Computed values

crystal; symmetry; system; theory; remark; result
In3(PO4)2; I-43d; (110) face, terminated by half a layer of O, with O (out of PO3), half a layer of In2P2O4, PO2 (out of PO3), half a layer of O and In4O2 beneath, from the bulk band edges; r²SCAN; -; E_vac − E_CBM 3.87 eV
LaPt3Ga4; P4/mmm; (102) surface, ending in Ga over PtGa; r²SCAN; -; outward shift δz of outer Ga atoms with respect to mid-slab -0.17 Å
Li4SeO5; C2/c; (110) face, Li-terminated, with O beneath; r²SCAN; -; outward shift δz of outer Li atoms with respect to mid-slab -0.21 Å
Ga7Se10; R32; -; r2SCAN+rVV10; -; cell volume per atom 25.1 A^3/atom
SmCoIn5; P4/mmm; (112) face, terminated by 2 In, with SmCoIn beneath; r²SCAN; -; γ_surf 0.91 J/m2
C4H6Mn2O6; P21/c; (10-2) face, H-terminated, with O beneath; r2SCAN+U+rVV10; -; "occupied surface-state energy relative to the VBM 0.32 eV; mean of the two principal surface stresses (tension positive) 0.1 N/m"
SrCa2Se3; P-3m1; point defect Br_Se, Wyckoff site 1b, x = 0, y = 0, z = 0.5, growth conditions minimizing the defect formation energy; r2SCAN+rVV10 with HSE06 band edges; -; formation energy with the Fermi level at midgap -1.21 eV
ZnInGaO4; R3m; point defect S_O, Wyckoff position 3a at (0, 0, 0.36), chemical potentials most favourable to the defect; r2SCAN with HSE06 band edges; further charges may be stable; "E_f(q = +4, EF = E_VBM) -2.01 eV; E_f(q = +3, EF = E_VBM) -0.88 eV; E_f(q = +2, EF = E_VBM) -0.35 eV; E_f(q = +1, EF = E_VBM) 0.46 eV; E_f(q = 0, EF = E_VBM) 1.41 eV"
Cu2ZnSnSe2S2; Fmm2; (010) face, Se-terminated, with 2 Cu beneath, from the bulk band edges; r²SCAN; -; E_vac − E_CBM 5.34 eV
cubic GaV4Se8; -; (111) face, V-terminated, with 3 Se beneath and, on the other side, Ga-terminated, with Se beneath; r²SCAN; -; "mean surface energy γ 0.52 J/m2; average of the principal surface stresses (mean of both faces, tension positive) -0.6 N/m"
GaSb-I; -; (Be_Ga–Be_Ga) defect complex; r²SCAN; -; E_bind ((Be_Ga–Be_Ga)′′ formed from Be_Ga′ + Be_Ga′, > 0 is attractive) -0.24 eV
ErRhSn; P-62m; (11-20) face, Er-terminated, with 3 Rh beneath; r²SCAN; -; electron work function 3.64 eV
TiTa5C3; C2/m; (10-1) face, TiTa2-terminated, with Ta6C6 beneath; r²SCAN; -; electron work function 3.68 eV
Ba2HoInSe5; Cmc21; (010) face, Se-terminated, with InSe beneath, from the bulk band edges; HSE; 4f levels left out; VBM depth below vacuum 6.28 eV
Zr5Ti7O24; Pc; Eu on Zr's site, site 2a at 0.78 0.25 0.72; r2SCAN with HSE06 band edges; further charges may be stable; "(-1/-2) CTL above the VBM 3.62 eV; (-1/-2) CTL below the CBM 1.22 eV"
BaCuAgSb2; P4/nmm; (100) face, BaCuAgSb2-terminated, with BaCuAgSb2 beneath; r2SCAN+rVV10; -; electron work function 4.00 eV
Ca2NiRhSn4; Amm2; (100) face, Sn-terminated, with CaNi beneath and, on the other side, Sn-terminated, with CaRh beneath; r²SCAN; -; "mean surface energy γ 0.88 J/m2; average of the principal surface stresses (mean of both faces, tension positive) 1.3 N/m"
CdZn3Te4; P-43m; point defect Te_i; HSE; -; "(+2/+1) CTL above the VBM 0.36 eV; (+2/+1) CTL below the CBM 1.68 eV; (+1/0) CTL above the VBM 0.42 eV; (+1/0) CTL below the CBM 1.62 eV"
GaGeO3; P-31m; (10-11) surface, ending in O over Ga; r²SCAN; -; mean of the two principal surface stresses (tension positive) 0.8 N/m
LiSrP3O9; P-1; (001) face, O-terminated, with O and Sr beneath; r²SCAN; -; outward shift δz of outer O atoms with respect to mid-slab 0.15 Å
YPd2Si2; I4/mmm; (101) surface, ending in half a plane of Y over Pd; r²SCAN; -; γ_surf 1.66 J/m2
CaNiP2O7; P-1; (001) face, terminated by half a layer of O, with half a layer of O and Ca beneath, from the bulk band edges; HSE; -; VBM depth below vacuum 9.30 eV
Rb2NaHoF6; I4/m; Mg on Na's site; r2SCAN with HSE06 band edges; "further charges may be stable; 4f levels left out"; "(+1/0) CTL above the VBM 8.10 eV; (+1/0) CTL below the CBM 0.79 eV"
MgCr1.5V0.5O4; Fd-3m; random solid solution; r2SCAN+U; -; cell volume per atom 10.5 A^3/atom